Calculated properties

Formula, Space group, Method, Formation energy [eV/atom]
BaNi2Al5, Immm, DFT (r2SCAN), -0.5
V₅C₂, C2/m, DFT (r2SCAN), -0.4
Al₄In₄Cu₈BiTe₁₅, P1, HSEsol, -0.4
GaSb₃O₆, Cmc2₁, DFT (r2SCAN), -1.4
Ti₄C₃O, R3̄m, DFT (r2SCAN), -1.5
Ta₈TiLu₇O₃₂, C2, r²SCANh, -3.5
AlHf₃, P6₃/mmc, DFT (r2SCAN), -0.2
SnY₂₄La₇O₄₈, R3̄, hybrid DFT (HSE06), -3.6